According to rev-vdW-DF2, TiO3 in Cmcm has a heat of formation of -2.34 eV per atom. According to DFT-PBEsol, Hf2NbAl in Cmcm has a heat of formation of -0.22 eV per atom.